DFT results

Calculations on Rb₃CsH₄Se₄ (space group P1, triclinic) with DFT (PBEsol) yield a mean distance from Rb to its 10 nearest neighbours of 3.458 Å. Calculations on CsRbInBr5 (space group Pmmm) with hybrid DFT (HSE06) yield a mean distance from Rb to its 10 nearest neighbours of 3.857 Å.